Computed values

Cr2PdPt9 (P4/mmm, No. 123)
functional: r2SCAN
total DOS at the Fermi energy calculated with SOC: 1.24 per eV per atom

MgSn5 (C2/m)
functional: r2SCAN
total DOS at the Fermi energy calculated with SOC: 0.51 per eV per atom

PdPtZn (Cm, No. 8)
functional: r2SCAN
total DOS at the Fermi energy calculated with SOC: 0.43 per eV per atom

Ca4Ir7Sb6 (Im-3m)
functional: r2SCAN
total DOS at the Fermi energy calculated with SOC: 0.38 per eV per atom

RhIn2Sn (Cmcm, No. 63)
functional: r2SCAN
total DOS at the Fermi energy calculated with SOC: 0.34 per eV per atom

Sc5Ru6Sb (Immm, No. 71)
functional: r2SCAN
total DOS at the Fermi energy calculated with SOC: 0.48 per eV per atom

BaSn4Sb2 (R-3m, No. 166)
functional: r²SCAN+rVV10
total DOS at the Fermi energy calculated with SOC: 0.35 per eV per atom

Co3Bi2Se2 (C2/m)
functional: r²SCAN+rVV10
total DOS at the Fermi energy calculated with SOC: 0.44 per eV per atom

Y2Ag3GeTe6 (C2/m, No. 12)
functional: r²SCAN+rVV10
total DOS at the Fermi energy calculated with SOC: 0.33 per eV per atom

La8Co3Pt2 (C2/m, No. 12)
functional: r2SCAN
total DOS at the Fermi energy calculated with SOC: 0.70 per eV per atom
E_coh with spin-orbit coupling: 4.54 eV per atom

Cu3WTe4 (P-43m, No. 215)
functional: r²SCAN+rVV10
total DOS at the Fermi energy calculated with SOC: 0.64 per eV per atom

Rb4UNp3S8 (R-3m, No. 166)
functional: r²SCAN+rVV10
total DOS at the Fermi energy calculated with SOC: 0.08 per eV per atom

LaMgInBi3 (P21/m, No. 11)
functional: r²SCAN+rVV10
total DOS at the Fermi energy calculated with SOC: 0.29 per eV per atom

ScIr3 (I4/mmm, No. 139)
functional: r2SCAN
total DOS at the Fermi energy calculated with SOC: 0.65 per eV per atom
E_coh with spin-orbit coupling: 6.42 eV per atom

FeCo2Pt (I4/mmm)
functional: r2SCAN
total DOS at the Fermi energy calculated with SOC: 0.73 per eV per atom
E_coh with spin-orbit coupling: 4.86 eV per atom

NbRuPdPt (Pmmm, No. 47)
functional: r2SCAN
total DOS at the Fermi energy calculated with SOC: 0.74 per eV per atom

Ni4Au2Ge7 (C2/m, No. 12)
functional: r2SCAN
total DOS at the Fermi energy calculated with SOC: 0.29 per eV per atom

Ti3VPt12 (P4/mmm, No. 123)
functional: r2SCAN
total DOS at the Fermi energy calculated with SOC: 0.36 per eV per atom
E_coh with spin-orbit coupling: 5.82 eV per atom

HfRu4Sn3 (I4/mmm)
functional: r2SCAN
total DOS at the Fermi energy calculated with SOC: 0.20 per eV per atom

AgAuZn3 (Pnma, No. 62)
functional: r2SCAN
total DOS at the Fermi energy calculated with SOC: 0.25 per eV per atom

TaNb4Rh5 (P4/mmm, No. 123)
functional: r2SCAN
total DOS at the Fermi energy calculated with SOC: 0.78 per eV per atom
E_coh with spin-orbit coupling: 6.38 eV per atom

Hf6PtIn2 (P-62m)
functional: r2SCAN
total DOS at the Fermi energy calculated with SOC: 0.73 per eV per atom

WPt12In3 (P4/mmm, No. 123)
functional: r2SCAN
total DOS at the Fermi energy calculated with SOC: 0.50 per eV per atom

Mg5AuIn2 (Pbam, No. 55)
functional: r2SCAN
total DOS at the Fermi energy calculated with SOC: 0.35 per eV per atom

CuBi2 (C2/m, No. 12)
functional: r²SCAN+rVV10
total DOS at the Fermi energy calculated with SOC: 0.35 per eV per atom

HfCu2As2 (P-3m1, No. 164)
functional: r2SCAN
total DOS at the Fermi energy calculated with SOC: 0.12 per eV per atom

Ta2Co3 (Fdd2, No. 43)
functional: r2SCAN
total DOS at the Fermi energy calculated with SOC: 0.90 per eV per atom
E_coh with spin-orbit coupling: 5.84 eV per atom

Pt2AgGa (P4/mmm, No. 123)
functional: r2SCAN
total DOS at the Fermi energy calculated with SOC: 0.22 per eV per atom

HfZrNiP (P21/m, No. 11)
functional: r2SCAN
total DOS at the Fermi energy calculated with SOC: 0.46 per eV per atom
E_coh with spin-orbit coupling: 5.97 eV per atom

YRhIrGa2 (I-4m2, No. 119)
functional: r2SCAN
total DOS at the Fermi energy calculated with SOC: 0.41 per eV per atom

LaPt2Ga5 (Immm, No. 71)
functional: r2SCAN
total DOS at the Fermi energy calculated with SOC: 0.28 per eV per atom

Na2CaZnBi2 (Pmc21)
functional: r²SCAN+rVV10
total DOS at the Fermi energy calculated with SOC: 0.005 per eV per atom